Relaxed structures from a DFT study of interstitial O near the interface of SiO2 on 4H-SiC(11-20)

They can include metastable forms and reference structures, such as a clean host or a free molecule. Learned potentials proposed many of the starting structures, and made any amorphous part.

A periodic cell (C160H8O115Si212, charge +1, net moment 1 μB), relaxed in HSE06:
495
Lattice="10.6618 10.0772 0 -10.6618 10.0772 0 0.455 0.5969 26.1351" pbc="T T T"
C -2.551 12.21 0.523
C 8.114 12.203 0.542
C -4.237 9.534 0.6
C 6.429 9.533 0.616
Si -7.855 10.241 0.626
Si 2.814 10.244 0.617
C -7.829 12.164 0.592
C 2.839 12.167 0.589
Si 4.582 5.201 0.726
C -6.106 7.088 0.663
C 4.566 7.089 0.652
C -0.6 7.233 0.696
Si -4.317 7.634 0.66
Si 6.358 7.634 0.665
C 1.09 9.528 0.736
Si -2.536 10.308 0.694
Si 8.13 10.299 0.725
Si 4.579 15.278 0.731
C -0.599 17.312 0.747
Si 1.032 2.645 0.773
C 0.941 4.542 0.788
C -4.319 4.607 0.836
Si -0.731 5.364 0.791
C -9.575 9.526 0.755
Si 1.037 12.73 0.767
Si -4.324 12.818 0.77
Si 6.341 12.814 0.781
C 0.948 14.625 0.786
C -4.316 14.687 0.827
Si -0.728 15.446 0.793
Si 1.186 7.684 0.865
Si 1.185 17.76 0.898
Si -1.632 2.74 2.143
Si -1.632 12.829 2.126
Si 0.137 0.181 2.228
C 3.691 4.562 2.246
C -3.382 7.123 2.217
C 7.29 7.119 2.221
Si 3.738 7.725 2.235
Si -1.607 7.792 2.165
C -6.981 9.627 2.198
C 3.688 9.629 2.19
C -1.639 9.68 2.204
C 9.027 9.669 2.238
Si -5.209 10.239 2.15
Si 5.463 10.237 2.161
Si 0.137 10.267 2.204
Si -6.959 12.755 2.185
Si 3.709 12.757 2.186
Si -1.6 17.859 2.237
C 0.128 2.067 2.269
C -1.626 4.632 2.286
Si -3.402 5.238 2.317
Si 1.921 5.175 2.287
C 2.002 7.045 2.347
Si -6.934 7.725 2.251
C -5.195 12.126 2.256
C 0.129 12.149 2.258
C 5.473 12.125 2.268
C 3.696 14.641 2.251
C -1.624 14.714 2.272
Si -3.402 15.314 2.314
Si 1.922 15.252 2.294
C 1.995 17.121 2.381
C -0.725 7.137 3.687
C -4.297 9.632 3.715
C 1.044 9.627 3.746
C 6.373 9.625 3.724
Si -7.854 10.252 3.749
Si -2.54 10.326 3.712
Si 2.82 10.26 3.739
C -7.863 12.146 3.742
C -2.528 12.201 3.7
C 2.805 12.15 3.741
C 8.143 12.174 3.728
Si 1.019 2.69 3.797
C -4.298 4.588 3.827
C 1.022 4.579 3.825
Si -0.739 5.235 3.811
Si 4.584 5.21 3.782
C -6.037 7.111 3.779
C 4.645 7.109 3.753
Si -4.277 7.749 3.756
Si 1.064 7.741 3.784
Si 6.405 7.74 3.757
C -9.625 9.616 3.768
Si 8.14 10.277 3.762
Si -4.311 12.776 3.776
Si 1.024 12.774 3.786
Si 6.361 12.771 3.788
C -4.31 14.661 3.817
C 1.026 14.652 3.821
Si -0.743 15.299 3.809
Si 4.588 15.289 3.787
C -0.735 17.199 3.788
Si 1.046 17.803 3.829
Si -1.661 7.855 5.114
C -1.65 9.707 5.236
Si 0.141 0.165 5.31
C 0.133 2.06 5.329
Si -1.643 2.675 5.296
C 3.686 4.578 5.322
Si 1.917 5.22 5.337
C -3.376 7.124 5.315
C 2.004 7.116 5.287
C 7.263 7.108 5.311
Si -6.954 7.728 5.312
Si 3.761 7.738 5.276
C -6.966 9.617 5.293
C 3.714 9.629 5.282
C 9.022 9.626 5.304
Si -5.192 10.249 5.277
Si 0.155 10.283 5.278
Si 5.485 10.254 5.279
C -5.193 12.141 5.312
C 5.476 12.146 5.318
C 0.138 12.159 5.316
Si -6.972 12.764 5.291
Si -1.641 12.777 5.283
Si 3.699 12.777 5.288
C -1.64 14.662 5.332
C 3.698 14.663 5.32
Si -3.415 15.289 5.337
Si 1.92 15.286 5.342
Si -1.628 17.811 5.319
C -1.635 4.591 5.359
Si -3.412 5.22 5.35
C 1.932 17.18 5.354
C -0.512 7.427 6.455
C -6.066 7.101 6.846
C 4.595 7.101 6.836
Si 6.37 7.724 6.844
Si 1.223 7.839 6.794
C -4.304 9.612 6.83
C 6.357 9.613 6.832
C 1.08 9.692 6.823
Si -7.859 10.239 6.838
Si -2.532 10.238 6.814
Si 8.131 10.235 6.843
Si 2.846 10.291 6.825
C -7.864 12.138 6.834
C -2.529 12.132 6.832
C 8.128 12.13 6.847
C 2.818 12.168 6.83
Si 1.022 2.661 6.869
C -4.305 4.577 6.877
C 1.005 4.58 6.883
Si 4.582 5.204 6.854
Si -4.296 7.73 6.853
C -9.637 9.612 6.852
Si -4.309 12.759 6.853
Si 1.027 12.767 6.859
Si 6.352 12.758 6.862
C -4.306 14.648 6.866
C 1.027 14.652 6.874
Si -0.748 15.284 6.863
Si 4.579 15.285 6.862
C -0.742 17.18 6.856
Si 1.033 17.8 6.873
Si -0.806 4.943 6.966
O -1.07 6.599 7.402
C -1.629 9.54 8.347
C 0.124 2.045 8.413
Si -1.675 2.6 8.437
C 3.681 4.572 8.388
Si -3.45 5.163 8.437
Si 1.908 5.207 8.412
C -3.475 7.073 8.434
C 1.906 7.111 8.379
C 7.253 7.094 8.381
Si -6.969 7.718 8.383
Si 3.707 7.724 8.373
C -6.976 9.606 8.378
C 3.691 9.614 8.37
C 9.013 9.607 8.387
Si -5.203 10.239 8.376
Si 0.15 10.232 8.376
Si 5.469 10.238 8.38
C -5.205 12.133 8.389
C 0.125 12.126 8.397
C 5.463 12.135 8.4
Si -6.983 12.757 8.377
Si -1.646 12.758 8.377
Si 3.688 12.767 8.381
C -1.64 14.645 8.39
C 3.692 14.652 8.399
Si -3.415 15.276 8.396
Si 1.914 15.279 8.409
C 1.92 17.174 8.403
Si -1.635 17.794 8.391
Si 0.132 20.306 8.396
C -1.691 4.458 8.486
Si -1.768 7.689 8.617
C 1.023 4.567 9.949
Si 4.579 5.191 9.927
C -6.099 7.084 9.92
C 4.585 7.084 9.897
Si 1.024 7.722 9.935
Si 6.362 7.71 9.915
C -9.65 9.607 9.936
C -4.322 9.603 9.92
C 1.009 9.607 9.924
C 6.338 9.596 9.92
Si -7.874 10.231 9.92
Si -2.544 10.224 9.92
Si 2.792 10.234 9.914
Si 8.113 10.21 9.936
C -7.878 12.125 9.902
C -2.541 12.117 9.91
C 2.784 12.125 9.9
Si -4.321 12.749 9.934
Si 1.009 12.753 9.948
C -4.305 14.638 9.931
C 1.025 14.641 9.943
Si -0.749 15.273 9.923
Si 4.567 15.268 9.947
C -0.741 17.167 9.922
Si 1.029 17.793 9.938
Si 1.01 2.671 9.959
C -4.323 4.551 9.966
Si -0.759 5.158 9.976
C -0.752 7.068 10.002
Si -4.346 7.715 9.961
C 8.098 12.091 9.963
Si 6.331 12.738 9.96
C 7.275 7.088 11.44
Si -6.978 7.701 11.447
Si 3.698 7.699 11.428
Si -7 12.745 11.436
Si 3.657 12.742 11.441
C 0.103 2.065 11.516
Si -1.672 2.661 11.489
C 3.689 4.55 11.46
C -1.645 4.551 11.493
Si -3.421 5.187 11.493
Si 1.924 5.196 11.487
C -3.396 7.088 11.466
C 1.921 7.09 11.456
Si -1.626 7.719 11.527
C -6.991 9.591 11.458
C -1.661 9.604 11.456
C 3.669 9.588 11.451
C 9.003 9.598 11.463
Si -5.228 10.242 11.461
Si 0.115 10.245 11.472
Si 5.434 10.233 11.459
C -5.222 12.132 11.477
C 0.105 12.142 11.506
C 5.43 12.123 11.492
Si -1.664 12.751 11.459
C -1.635 14.638 11.45
C 3.683 14.623 11.473
Si -3.411 15.269 11.464
Si 1.918 15.272 11.485
C 1.916 17.166 11.469
Si -1.615 17.792 11.464
Si 0.114 20.317 11.479
C -6.025 7.021 12.909
C 4.644 7.021 12.894
C -7.935 12.1 12.911
C 2.722 12.095 12.913
Si 4.591 5.145 13.005
Si -0.722 5.211 12.999
C -0.713 7.096 13.041
Si -4.294 7.726 12.975
Si 1.068 7.729 13.018
Si 6.378 7.723 12.952
C -4.368 9.617 12.989
C 0.989 9.604 13.003
C 6.296 9.613 12.986
Si -7.906 10.221 12.993
Si -2.59 10.216 12.991
Si 2.756 10.217 12.987
Si 8.074 10.206 12.994
C -2.586 12.111 12.987
C 8.072 12.103 13.014
Si 6.317 12.745 13.05
Si -4.339 12.752 13.036
C -4.291 14.634 13.015
C 6.364 14.63 13.037
Si 4.584 15.22 13.018
Si -0.721 15.291 12.969
C -0.716 17.172 13.003
Si 1.062 17.806 13.019
C 0.991 19.683 13.011
Si 1.009 2.709 13.068
C 1.073 4.608 13.055
Si 1.006 12.786 13.063
C 1.07 14.682 13.051
Si -6.817 7.672 14.405
Si 3.856 7.67 14.394
Si -7.099 12.661 14.434
Si 3.555 12.656 14.438
Si -1.694 12.795 14.438
Si -1.694 2.715 14.46
C -1.638 4.596 14.499
Si -3.39 5.287 14.515
C -3.413 7.149 14.516
C 7.253 7.147 14.497
C 2.074 7.195 14.529
C -6.959 9.514 14.488
C -1.686 9.546 14.469
C 3.705 9.511 14.481
C 8.98 9.54 14.469
Si 0.024 10.205 14.506
Si 10.687 10.205 14.512
C -1.636 14.673 14.473
Si -3.385 15.366 14.493
C 2.064 17.272 14.537
Si -1.649 17.762 14.526
C 0.054 2.027 14.595
C 3.717 4.486 14.586
Si 1.987 5.316 14.602
Si -1.653 7.69 14.557
Si -5.23 10.212 14.58
Si 5.434 10.207 14.577
C -5.312 12.109 14.562
C 0.05 12.102 14.588
C 5.342 12.104 14.571
C 3.71 14.559 14.593
Si 1.981 15.391 14.601
H -2.177 9.936 15.368
H 8.488 9.915 15.374
H -7.793 12.147 15.629
H 2.858 12.143 15.633
O -5.918 7.26 15.738
O 4.755 7.256 15.727
O 0.952 5.056 15.825
O 0.553 9.447 15.849
O -7.617 9.469 15.793
O -4.474 9.458 15.829
O 3.049 9.47 15.787
O 6.192 9.455 15.825
O 0.948 15.123 15.824
O -0.972 16.985 15.846
O -4.248 4.995 15.869
Si -0.653 5.304 15.931
O -0.98 6.91 15.878
O -5.197 12.758 15.857
O 5.461 12.754 15.864
O -4.239 15.073 15.851
Si -0.657 15.378 15.909
O 0.55 19.533 15.861
O 0.339 2.428 15.977
Si -4.385 7.815 15.982
Si 6.289 7.811 15.97
Si 1.78 8.398 15.958
O -2.215 12.403 15.957
O 8.461 12.399 15.983
O 0.324 12.501 15.973
Si -5.68 14.346 15.986
Si 4.972 14.341 15.995
Si 1.771 18.477 15.965
Si -0.963 2.794 16.949
Si -0.984 12.874 16.933
O -1.052 4.41 17.23
O -1.073 14.491 17.208
O 1.658 7.61 17.348
O 4.352 4.594 17.42
O -3.745 7.489 17.436
O 6.938 7.488 17.423
O 4.336 14.666 17.425
O 1.647 17.69 17.356
O -0.94 2.06 18.348
O -0.974 12.143 18.335
Si 1.709 7.811 18.948
Si -3.519 8.132 18.92
Si 7.156 8.124 18.912
O -2.081 8.886 18.963
O 8.592 8.882 18.976
Si -6.124 14.366 18.988
Si 4.532 14.372 18.994
Si 1.705 17.889 18.956
O 5.841 9.044 19.133
O -4.83 9.057 19.148
O -7.384 8.064 19.228
O 3.279 8.071 19.226
O 0.598 8.93 19.326
O -6.665 12.902 19.299
O 3.989 12.912 19.319
O 0.604 19.014 19.344
O -4.563 14.426 19.37
O 6.094 14.432 19.368
O -6.951 10.451 19.636
O 3.736 10.458 19.628
O 1.38 6.5 19.844
O 1.373 16.576 19.85
Si -1.344 2.128 19.908
O 3.713 5.338 19.867
Si -6.274 9.036 19.865
Si 4.4 9.036 19.855
Si -1.351 12.203 19.902
O 3.714 15.429 19.87
Si -0.852 9.222 19.984
Si -0.847 19.302 20.003
O 7.197 7.089 20.142
O -2.897 12.564 20.123
O 7.77 12.575 20.103
O -3.476 7.098 20.15
O 1.713 2.011 20.268
Si -7.361 11.839 20.261
Si 3.307 11.832 20.27
O 1.716 12.066 20.274
O -1.001 10.748 20.455
O 9.653 10.751 20.471
Si -3.788 13.795 20.643
Si 6.873 13.795 20.636
O -0.496 3.213 20.744
O -0.491 13.284 20.729
Si 2.452 5.725 20.789
Si 2.447 15.8 20.791
Si 0.99 3.001 21.318
O -2.931 4.885 21.329
Si 0.99 13.067 21.312
O -2.921 14.959 21.328
O 1.735 4.426 21.405
O -0.953 8.414 21.369
O -6.083 8.657 21.421
O 4.595 8.658 21.411
O 1.74 14.491 21.395
O -0.936 18.502 21.395
Si -3.494 6.368 21.59
Si -3.482 16.443 21.586
O 5.828 13.313 21.744
O -6.936 11.883 21.815
O 3.731 11.869 21.824
O -4.839 13.33 21.754
O 3.024 6.623 22.014
O 3.012 16.694 22.023
O -5.01 6.375 22.167
O 5.662 6.374 22.158
Si -6.262 7.375 22.387
Si 4.413 7.378 22.378
O -2.559 7.025 22.732
Si -5.65 12.305 22.674
Si 5.018 12.298 22.677
O -2.551 17.099 22.731
O 1.018 2.328 22.8
Si -1.675 8.372 22.802
O 1.015 12.403 22.797
Si -1.667 18.445 22.824
O -4.75 11.023 22.998
O 5.918 11.02 23.014
O -2.663 9.599 23.133
O 8.004 9.592 23.154
O -6.263 7.895 23.915
O 4.418 7.901 23.903
O -0.517 8.306 23.937
Si -3.458 10.757 23.926
Si 7.209 10.753 23.943
O -2.572 12.118 23.946
O 8.097 12.111 23.962
O -6.115 12.998 24.045
O 4.557 13.007 24.042
O -0.523 18.369 23.975
O -0.611 3.787 24.075
O -0.609 13.866 24.068
Si 0.867 3.149 24.178
Si 0.869 13.229 24.173
O 2.232 4.033 24.366
O 2.237 14.11 24.359
O -3.064 4.563 24.463
O -3.058 14.651 24.454
Si -2.004 3.314 24.771
Si -2.006 13.396 24.757
Si 3.65 3.676 25.132
Si 3.654 13.757 25.128
Si -6.698 8.357 25.384
Si 3.977 8.36 25.371
Si -0.343 8.998 25.376
O -4.17 10.483 25.386
O 6.497 10.483 25.403
Si -0.348 19.066 25.413
O 4.327 5.1 25.55
Si -2.889 5.795 25.526
O -3.206 7.415 25.48
O 7.466 7.422 25.479
O -6.782 9.993 25.495
O 0.982 9.971 25.527
O 3.888 9.996 25.486
O -1.501 10.124 25.517
O 9.163 10.121 25.545
Si -2.879 15.88 25.521
O 0.978 20.04 25.549
O 0.771 2.462 25.647
O 0.775 12.545 25.643
O 4.329 15.181 25.551
O -1.284 5.64 25.709
O 2.489 7.755 25.691
H -4.642 12.978 25.742
O -1.272 15.734 25.699
O 2.479 17.83 25.719
H 6.023 12.972 25.753
H 1.921 5.536 26.051
H 1.927 15.622 26.051

A periodic cell (C160H8O115Si212), relaxed in HSE06:
495
Lattice="10.6618 10.0772 0 -10.6618 10.0772 0 0.455 0.5969 26.1351" pbc="T T T"
C -2.545 12.181 0.538
C 8.121 12.186 0.534
C 4.574 7.062 0.646
C -4.235 9.511 0.612
C 6.445 9.51 0.602
Si -7.844 10.216 0.63
Si 2.821 10.218 0.591
C -7.822 12.138 0.593
C 2.843 12.145 0.582
Si 4.59 5.174 0.725
C -6.099 7.067 0.669
C -0.596 7.215 0.737
Si -4.308 7.612 0.672
Si 6.366 7.609 0.661
C 1.089 9.505 0.681
Si -2.535 10.276 0.722
Si 8.144 10.279 0.716
Si 4.584 15.257 0.734
C -0.594 17.287 0.747
Si 1.036 2.62 0.77
C 0.945 4.515 0.778
C -4.313 4.588 0.832
Si -0.726 5.344 0.794
C -9.562 9.499 0.755
Si 1.042 12.709 0.771
Si -4.317 12.792 0.782
Si 6.347 12.796 0.775
C 0.953 14.602 0.793
C -4.309 14.661 0.832
Si -0.723 15.418 0.803
Si 1.194 7.66 0.867
Si 1.191 17.733 0.903
Si -1.626 2.722 2.141
Si 0.142 10.238 2.142
Si 5.479 10.215 2.142
Si -1.626 12.794 2.146
Si 0.149 0.158 2.225
C 3.7 4.534 2.24
C -3.378 7.102 2.229
C 7.294 7.095 2.219
Si 3.743 7.697 2.229
Si -1.6 7.765 2.233
C -6.973 9.605 2.204
C 3.707 9.602 2.152
C 9.043 9.648 2.226
C -1.635 9.651 2.23
Si -5.199 10.215 2.167
Si -6.951 12.729 2.19
Si 3.713 12.734 2.182
C 3.697 14.618 2.25
Si -1.595 17.838 2.237
C 0.133 2.042 2.262
C -1.622 4.614 2.276
Si 1.927 5.144 2.279
Si -3.4 5.219 2.319
C 2.007 7.011 2.342
Si -6.93 7.702 2.26
C -5.186 12.102 2.267
C 0.134 12.121 2.255
C 5.478 12.104 2.257
C -1.619 14.685 2.282
Si 1.925 15.227 2.305
Si -3.394 15.289 2.318
C 1.997 17.097 2.387
C 1.065 9.581 3.622
C -4.291 9.608 3.732
C 6.405 9.607 3.694
Si 2.837 10.23 3.693
Si 8.159 10.267 3.747
C -7.857 12.125 3.743
C 2.808 12.123 3.73
C -2.515 12.155 3.73
C 8.149 12.161 3.719
Si 1.023 2.667 3.792
C 1.027 4.546 3.809
C -4.302 4.568 3.819
Si -0.739 5.206 3.809
Si 4.595 5.183 3.776
C -6.038 7.091 3.784
C -0.73 7.109 3.783
C 4.64 7.078 3.75
Si -4.271 7.725 3.772
Si 1.059 7.698 3.781
Si 6.404 7.722 3.754
C -9.62 9.599 3.77
Si -7.848 10.234 3.754
Si -2.52 10.264 3.765
Si -4.297 12.748 3.79
Si 1.025 12.742 3.798
Si 6.365 12.756 3.78
C -4.297 14.637 3.82
C 1.026 14.624 3.83
Si -0.74 15.278 3.82
Si 4.586 15.269 3.791
C -0.735 17.182 3.79
Si 1.048 17.783 3.836
Si 0.173 10.204 5.129
C 3.795 9.589 5.194
Si 5.525 10.241 5.239
C 0.135 2.056 5.325
Si -1.637 2.692 5.292
C -1.635 4.581 5.334
C 3.702 4.56 5.313
Si -3.413 5.207 5.341
Si 1.931 5.18 5.319
C -3.397 7.103 5.317
C 1.956 7.063 5.298
C 7.263 7.1 5.31
Si -6.957 7.714 5.316
Si -1.625 7.732 5.319
Si 3.733 7.706 5.272
C -6.963 9.606 5.3
C -1.62 9.621 5.309
C 9.024 9.622 5.299
Si -10.519 10.241 5.31
Si -5.185 10.238 5.292
C -5.188 12.13 5.323
C 0.141 12.092 5.319
C 5.476 12.133 5.307
Si -6.966 12.751 5.293
Si -1.628 12.755 5.304
Si 3.689 12.752 5.287
C -1.634 14.646 5.342
C 3.692 14.642 5.323
Si -3.41 15.278 5.342
Si -1.628 17.806 5.32
Si 1.91 15.253 5.364
C 1.927 17.159 5.363
C 1.235 9.475 6.475
Si 2.931 10.209 6.71
C 4.585 7.103 6.833
Si -4.295 7.731 6.849
Si 1.061 7.66 6.816
Si 6.359 7.735 6.836
C -4.294 9.622 6.841
C 6.357 9.622 6.82
Si -7.862 10.244 6.838
Si 8.133 10.253 6.837
C -7.865 12.14 6.834
C 2.803 12.104 6.817
C 8.128 12.147 6.835
Si 1.02 2.69 6.861
C -4.307 4.577 6.87
C 1.028 4.583 6.866
Si -0.751 5.214 6.866
Si 4.578 5.207 6.851
C -6.07 7.1 6.85
C -0.742 7.118 6.864
C -9.638 9.616 6.853
Si -2.511 10.268 6.862
C -2.526 12.16 6.863
Si 0.986 12.661 6.926
Si -4.311 12.767 6.863
Si 6.349 12.764 6.851
C 1.014 14.603 6.895
C -4.311 14.658 6.872
Si -0.749 15.278 6.876
Si 4.579 15.28 6.859
C -0.744 17.181 6.86
Si 1.03 17.802 6.875
O 0.753 10.395 7.405
C 0.124 2.074 8.402
Si -1.652 2.697 8.383
C -1.643 4.586 8.395
C 3.683 4.585 8.39
Si -3.42 5.215 8.399
Si 1.909 5.217 8.407
C -3.412 7.112 8.389
C 1.908 7.122 8.402
C 7.237 7.127 8.38
Si -6.971 7.727 8.379
Si -1.638 7.742 8.408
Si 3.687 7.734 8.366
C -6.981 9.617 8.38
C 3.662 9.62 8.352
C 9.012 9.627 8.378
Si -5.208 10.253 8.382
Si 5.451 10.253 8.365
Si 10.788 10.256 8.388
C -5.21 12.149 8.401
C 5.451 12.146 8.39
Si -6.987 12.771 8.376
Si -1.712 12.841 8.44
Si 3.666 12.756 8.366
C 3.682 14.648 8.392
C -1.675 14.708 8.41
Si -3.439 15.317 8.402
Si 1.905 15.279 8.413
C 1.915 17.181 8.406
Si -1.643 17.815 8.388
C -1.715 9.633 8.457
C 0.026 12.289 8.575
Si -0.083 10.431 8.757
Si 1.004 2.701 9.949
C -4.311 4.587 9.936
C 1.02 4.59 9.944
Si -0.755 5.22 9.927
Si 4.568 5.221 9.929
C -6.082 7.103 9.906
C -0.752 7.116 9.936
C 4.577 7.114 9.896
Si -4.31 7.734 9.922
Si 1.009 7.748 9.944
Si 6.351 7.746 9.912
C -9.656 9.634 9.932
C -4.361 9.624 9.943
C 6.331 9.633 9.911
Si -7.88 10.254 9.918
Si 2.754 10.27 9.904
Si 8.112 10.26 9.911
C -7.884 12.148 9.904
C 2.756 12.16 9.905
C 8.11 12.155 9.92
Si 6.333 12.775 9.933
C -4.322 14.674 9.941
Si -0.76 15.315 9.938
Si 4.572 15.286 9.928
C -0.749 17.204 9.927
Si 1.026 17.818 9.936
C 0.973 9.641 10.04
Si -2.614 10.266 9.976
C -2.59 12.163 9.966
Si -4.352 12.785 9.957
Si 0.991 12.843 10.032
C 1.025 14.709 9.981
C -3.395 7.12 11.45
C 7.267 7.124 11.44
Si -6.968 7.731 11.434
Si 3.688 7.733 11.424
C 3.655 9.624 11.44
C 8.992 9.641 11.449
Si 5.423 10.269 11.445
Si -7.015 12.774 11.44
Si 3.651 12.773 11.435
C 0.098 2.096 11.508
Si -1.672 2.705 11.459
C -1.64 4.594 11.457
C 3.679 4.58 11.463
Si -3.417 5.221 11.467
Si 1.915 5.227 11.48
C 1.914 7.122 11.466
Si -1.627 7.754 11.474
C -7.006 9.62 11.464
C -1.682 9.646 11.492
Si -5.251 10.269 11.473
Si 10.769 10.274 11.47
C -5.244 12.161 11.496
C 5.428 12.16 11.476
Si -1.685 12.791 11.494
C -1.644 14.677 11.467
C 3.684 14.656 11.468
Si -3.422 15.305 11.469
Si 1.925 15.323 11.5
C 1.921 17.21 11.473
Si -1.624 17.833 11.46
Si 0.099 10.281 11.573
C 0.088 12.183 11.575
C -6.025 7.054 12.903
C 4.635 7.055 12.894
Si 6.369 7.759 12.948
C -7.949 12.13 12.916
C 2.718 12.13 12.917
C -4.296 4.587 13.02
Si -0.726 5.248 12.972
Si 4.582 5.178 13.005
C -0.72 7.132 13.012
Si -4.293 7.758 12.959
Si 1.062 7.76 13.026
C -4.379 9.649 13.001
C 6.287 9.649 12.978
Si -2.602 10.248 13.022
Si 8.067 10.246 12.978
Si -7.919 10.251 12.993
Si 2.754 10.251 12.991
C -2.6 12.145 13.024
C 8.069 12.142 12.989
Si -4.354 12.784 13.05
Si 6.315 12.781 13.031
C -4.3 14.667 13.022
Si -0.725 15.331 12.979
Si 4.586 15.253 13.008
C -0.72 17.212 13.002
Si 1.06 17.845 13.016
C 0.978 19.718 13.01
Si 0.997 2.741 13.061
C 1.065 4.64 13.051
C 0.989 9.636 13.072
Si 1.003 12.827 13.103
C 1.07 14.724 13.067
Si -1.703 2.749 14.438
Si -6.819 7.705 14.398
Si 3.848 7.702 14.394
Si -7.114 12.693 14.436
Si 3.559 12.692 14.435
C -1.642 4.629 14.476
Si -3.391 5.321 14.496
C -3.415 7.182 14.504
C 2.067 7.224 14.538
C 7.247 7.183 14.495
Si -1.655 7.72 14.536
C -6.969 9.547 14.49
C 3.705 9.543 14.48
C -1.689 9.578 14.498
C 8.967 9.579 14.46
Si 10.676 10.238 14.507
Si -1.699 12.833 14.464
C -1.64 14.712 14.486
Si -3.392 15.401 14.497
C 2.061 17.309 14.535
Si -1.656 17.801 14.522
C 0.041 2.058 14.589
C 3.709 4.518 14.589
Si 1.979 5.345 14.599
Si -5.242 10.243 14.584
Si 0.022 10.238 14.563
Si 5.432 10.242 14.569
C -5.328 12.14 14.572
C 0.051 12.141 14.63
C 5.345 12.139 14.56
C 3.711 14.596 14.591
Si 1.979 15.43 14.607
H -2.186 9.941 15.405
H 8.472 9.956 15.362
H -7.809 12.187 15.635
H 2.869 12.182 15.635
O -5.92 7.29 15.733
O 4.748 7.293 15.73
O 0.945 5.078 15.823
O -7.626 9.505 15.796
O -4.485 9.488 15.835
O 3.033 9.511 15.778
O 6.19 9.491 15.822
O 0.946 15.166 15.834
O -0.978 17.028 15.847
O -4.246 5.032 15.857
Si -0.66 5.33 15.911
O -0.978 6.937 15.855
O 0.539 9.475 15.91
O -5.205 12.789 15.866
O 5.469 12.789 15.854
O -4.249 15.109 15.855
Si -0.66 15.422 15.917
O 0.54 19.561 15.856
O 0.32 2.457 15.973
Si -4.387 7.844 15.972
Si 6.283 7.847 15.965
Si 1.775 8.428 15.966
O 8.442 12.435 15.962
O -2.219 12.452 15.988
O 0.322 12.544 16.013
Si -5.688 14.376 15.988
Si 4.978 14.374 15.985
Si 1.766 18.51 15.959
Si -0.987 2.827 16.934
Si -0.988 12.925 16.961
O -1.072 4.443 17.213
O -1.073 14.543 17.226
O 1.653 17.715 17.348
O 4.35 4.61 17.43
O -3.746 7.517 17.428
O 6.932 7.522 17.418
O 1.679 7.624 17.352
O 4.346 14.684 17.424
O -0.973 2.091 18.334
O -0.979 12.187 18.358
Si -3.519 8.14 18.918
Si 7.16 8.139 18.911
Si 1.721 17.88 18.948
Si 1.723 7.8 18.952
O -2.073 8.88 18.978
O 8.6 8.89 18.978
Si -6.117 14.346 18.988
Si 4.539 14.353 18.984
O -7.363 8.031 19.227
O 3.297 8.036 19.242
O -4.824 9.072 19.16
O 5.847 9.059 19.154
O 0.612 8.915 19.345
O -6.627 12.862 19.278
O 4.004 12.881 19.282
O -4.557 14.415 19.375
O 6.101 14.407 19.361
O 0.622 19.002 19.351
O -6.993 10.422 19.636
O 3.697 10.432 19.621
O 1.385 6.48 19.833
O 1.385 16.557 19.827
Si -1.343 2.131 19.902
O 3.706 5.286 19.888
Si -6.274 9.026 19.867
Si 4.399 9.03 19.864
Si -1.351 12.203 19.924
O 3.718 15.386 19.885
Si -0.841 9.213 19.997
Si -0.831 19.3 20
O -3.487 7.089 20.135
O 7.206 7.085 20.125
O 7.768 12.551 20.13
O -2.901 12.546 20.152
O 1.727 2.042 20.255
Si -7.354 11.829 20.251
Si 3.306 11.825 20.251
O 1.719 12.088 20.264
O 9.687 10.756 20.449
O -0.985 10.744 20.452
Si 6.873 13.783 20.638
O -0.495 3.214 20.737
Si -3.788 13.786 20.653
Si 2.448 5.713 20.794
O -0.497 13.278 20.763
Si 2.448 15.79 20.788
Si 0.988 3.003 21.319
O -2.93 4.88 21.316
Si 0.993 13.066 21.323
O -2.916 14.956 21.322
O 1.715 4.435 21.433
O -0.942 8.415 21.388
O -6.081 8.655 21.425
O 4.595 8.664 21.422
O 1.728 14.497 21.41
O -0.925 18.506 21.393
Si -3.502 6.36 21.576
Si -3.478 16.441 21.571
O -6.921 11.867 21.802
O 3.743 11.858 21.801
O -4.839 13.33 21.767
O 5.824 13.32 21.75
O 3.025 6.623 22.005
O 3.009 16.697 22.011
O 5.664 6.369 22.132
O -5.018 6.363 22.152
Si -6.264 7.369 22.386
Si 4.417 7.371 22.373
O -2.57 7.015 22.718
Si -5.644 12.288 22.675
Si 5.019 12.289 22.671
O -2.548 17.096 22.715
O 1.019 2.311 22.791
Si -1.679 8.353 22.815
O 1.035 12.387 22.799
Si -1.66 18.438 22.821
O -4.741 11.009 22.998
O 5.927 11.015 23.002
O -2.659 9.583 23.147
O 8.012 9.587 23.143
O -6.26 7.875 23.916
O 4.428 7.867 23.904
Si -3.456 10.741 23.939
Si 7.217 10.746 23.935
O -0.54 8.256 23.964
O -2.565 12.096 23.957
O 8.107 12.102 23.951
O -6.113 12.969 24.048
O 4.545 12.987 24.035
O -0.518 18.349 23.972
O -0.599 3.772 24.075
O -0.605 13.838 24.07
Si 0.876 3.127 24.176
Si 0.876 13.209 24.178
O 2.243 4.007 24.36
O 2.237 14.1 24.363
O -3.051 4.552 24.458
O -3.048 14.625 24.46
Si -1.994 3.301 24.77
Si -1.997 13.371 24.773
Si 3.656 3.65 25.137
Si 3.655 13.741 25.131
Si -6.69 8.333 25.391
Si 3.982 8.33 25.37
Si -0.346 8.963 25.394
O -4.166 10.463 25.396
O 6.509 10.466 25.391
Si -0.339 19.042 25.413
O 4.338 5.074 25.546
Si -2.881 5.782 25.528
O -3.203 7.4 25.483
O 7.476 7.394 25.476
O 0.998 9.917 25.471
O -6.773 9.969 25.496
O 3.894 9.967 25.459
O -1.485 10.104 25.544
O 9.178 10.105 25.532
O 4.336 15.163 25.549
Si -2.871 15.852 25.529
O 0.99 20.012 25.547
O 0.782 2.433 25.64
O 0.783 12.519 25.643
O -1.274 5.636 25.701
O 2.496 7.721 25.692
H 6.032 12.959 25.742
O -1.264 15.703 25.706
O 2.488 17.803 25.722
H -4.635 12.954 25.752
H 1.922 5.511 26.041
H 1.934 15.604 26.061
